PBE gives boron on the carbon site (B_{C}) in trigonal Na2PdC2 (P-3m1) (1 in 12) (remark: doubtful: it includes the strain energy of another functional's geometry) a substitutional energy of 1.58 eV.
r2SCAN gives monoclinic ordered Mg0.75Cd0.125Hg0.125F2 (C2/m) (remark: doubtful) a direction-averaged hole mass mh (harmonic mean) of 6.484 m₀.
PBEsol predicts that the (110) surface of In2NP (Pmc21) (16.6 Å film) has a surface energy σ of 0.67 J m-2.
PBEsol predicts that WMo (Cmme) (under -1.6% of biaxial strain in the (001) plane ({110} on the underlying cubic axes)) has a lattice constant a of 3.089 Å, a b of 4.374 Å and a cell parameter along the c axis of 9.007 Å.
r2SCAN predicts that tetragonal AlCu(110) surface (P4/mmm) (11.8 Å film) has a work function φ of 4.52 eV.
PBE predicts that the (11-20) surface of Li2TaNbO6 (R-3) (7.8 Å film) has an average nearest-neighbor distance ⟨dNN⟩ of 1.904 Å, a slab thickness between the outermost nuclei of 7.148 Å and a smallest interatomic separation of 1.776 Å.
HSE06@PBE predicts that orthorhombic ordered Ga0.5Al0.5N(010) surface (Pmc21) (16.5 Å film) has a calculated VBM–CBM gap of 3.44 eV.
PBEsol gives rocksalt CdS(001) surface (Fm-3m) (13.6 Å film) (remark: doubtful) a work function φ of 5.12 eV. In experiments on CdS (P63mc), the work function is 5.01 eV.
PBEsol predicts that hexagonal TaSi2(0001) surface (6.6 Å film) has a DOS within ~0.2 eV of EF of 0.867 states/eV per atom.
PBE predicts that a neutral Pb vacancy (site 2 of 3) in PbSiC2 (P3m1) (36-atom cell) (remark: doubtful: the moment doesn't fit the electron count, so bands are partly filled on this k-mesh) has a total spin magnetic moment of the cell of 2.25 μ_B and a maximum atom-resolved spin moment of 0.530 μ_B.
MACE-MPA-0 (machine-learned potential) gives orthorhombic PtSi(010) surface (Pnma) (5.5 Å film) a surface energy σ of 1.41 J m-2.
SCAN predicts that monoclinic ScIn3O6 (Cm) has a volume of 12.9 Å^3/atom.